## HgIn4As4Se [R3m]
r2SCAN+rVV10 results
volume per atom: 28.4 Å³ per atom